Simulation summary

vdW-DF predicts that Pd₆In₂BiSb in P-6m2, #187 has a density of states within about 0.2 eV of the Fermi level of 0.531 states/eV per atom.